{"compound": "InGaZnO₄ (amorphous, low density, 4.75 g/cm³)", "system": "O atom (bonded to 1 In, 1 Ga and 1 Zn; 3.92 Å from the defect) at interstitial H (charge +1; as a hydroxyl; nearest metals Ga at 2.5 Å, Ga at 2.7 Å, In at 2.8 Å, Ga at 3.3 Å and Ga at 3.9 Å)", "method": "r2SCAN meta-GGA", "remark": "not checked against measurements; a learned potential made the glass; includes a lasting rearrangement of the glass; without the cell's charged background, about 0.2 eV higher per unit of positive charge; with the core hole its sign may differ", "ΔEB(O 1s, initial state) with respect to the pristine-film O average [eV]": -0.34, "O 1s binding energy shift without final-state effects, relative to the same atom in the absence of the defect [eV]": -0.23}
{"compound": "amorphous In-Ga-Zn oxide (In:Ga:Zn = 3:1:2)", "system": "O atom (bonded to 2 In, 1 Ga and 1 Zn; to 1 In, 1 Ga and 1 Zn without the defect; 3.99 Å from the defect) at an O vacancy holding two H (charge +2; as one H on metal and a hydroxyl; the missing O was bonded to 1 In, 1 Ga and 2 Zn; nearest metals Zn at 1.7 Å, Ga at 2.0 Å, Zn at 2.1 Å, In at 3.0 Å and Ga at 3.4 Å)", "method": "r2SCAN meta-GGA", "remark": "not checked against measurements; a learned potential made the glass; includes a lasting rearrangement of the glass; without the cell's charged background, about 0.2 eV higher per unit of positive charge; with the core hole its sign may differ", "ΔEB(O 1s, initial state) with respect to the pristine-film O average [eV]": -0.12, "O 1s binding energy shift without final-state effects, relative to the same atom in the absence of the defect [eV]": 0.04}